Calculated properties

r²SCAN with spin–orbit coupling predicts that holes in PbC4NH5S2 (P-1) has a thermoelectric power (TEP) at 300 K with doping of 1e+18 per cubic centimetre of 590 μV/K, a thermoelectric power (TEP) at 300 K with doping of 1e+19 per cubic centimetre of 393 μV/K, a thermoelectric power (TEP) at 300 K with doping of 1e+20 per cubic centimetre of 208 μV/K and a thermoelectric power (TEP) at 300 K with doping of 1e+21 per cubic centimetre of 61 μV/K.
r²SCAN with spin–orbit coupling predicts that electrons in montroydite (HgO) (Pnma) has a thermoelectric power (TEP) at 300 K with doping of 1e+18 per cubic centimetre of -604 μV/K, a thermoelectric power (TEP) at 300 K with doping of 1e+19 per cubic centimetre of -406 μV/K, a thermoelectric power (TEP) at 300 K with doping of 1e+20 per cubic centimetre of -211 μV/K and a thermoelectric power (TEP) at 300 K with doping of 1e+21 per cubic centimetre of -45 μV/K.
r²SCAN+U predicts that the strontium titanium oxide SrTi₄O₈ (P1̄) has a formation energy relative to the convex hull of 78 meV/atom and a mass density of 3.63 g cm⁻³.
HSE06 with spin–orbit coupling gives electrons in the conduction band of AsS₂Sb₂ (C2/m) a thermoelectric power (TEP) at 900 K with doping of 1e+18 per cubic centimetre of -302 μV/K, a thermoelectric power (TEP) at 900 K with doping of 1e+19 per cubic centimetre of -360 μV/K, a thermoelectric power (TEP) at 900 K with doping of 1e+20 per cubic centimetre of -195 μV/K and a thermoelectric power (TEP) at 900 K with doping of 1e+21 per cubic centimetre of -95 μV/K.
r²SCAN+U gives beta-FeO₄S (300 K) a κ_lat of 2.5 W/(m·K), an isotopically pure lattice thermal conductivity of 2.5 W/(m·K), a phonon thermal conductivity κ_ph in grains of size 100 nm of 2.1 W/(m·K), a phonon thermal diffusivity of 1.1 mm²/s, an isochoric heat capacity Cv of 2.28 MJ/(m³ K) and a C_v-weighted anharmonic phonon linewidth as % of frequency of 3.1.
r²SCAN+rVV10 gives ordered ZnTe₀.₅Se₀.₅ (R3m) (300 K) a frequency at which the normalised accumulated lattice thermal conductivity for 100 nm crystallites reaches 50% of 55 cm-1 and a frequency at which the normalised accumulated lattice thermal conductivity for 100 nm crystallites reaches 90% of 102 cm-1.
r2SCAN predicts that Ca2YSbO6 (R-3) has a formation energy relative to the convex hull of 26 meV/atom, a cohesive energy E_c of 5.71 eV atom⁻¹, a mass density of 4.80 g cm⁻³ and a DFT+SOC formation energy of -2.915 eV atom⁻¹.
r²SCAN with spin–orbit coupling predicts that electrons in the conduction band of barium calcium zinc telluride BaCaZnTe₃ (Cmcm) has a max. power factor/τ (T = 300 K) of 4.2 ×10¹⁰ W/(m K² s), a max. power factor/τ (T = 600 K) of 12 ×10¹⁰ W/(m K² s) and a max. power factor/τ (T = 900 K) of 23 ×10¹⁰ W/(m K² s).